Ce1 Li4 Si2 in R-3m (temperature: 300, doping: 20) was studied in a relaxation time of 10 fs in r2SCAN with spin-orbit coupling, where its maximum n-type power factor at 300 K (τ = 10 fs) equals 6.9 μW/(cm K²) and its p-type PF_max (300 K, τ = 10 fs) equals 21.3 μW/(cm K²).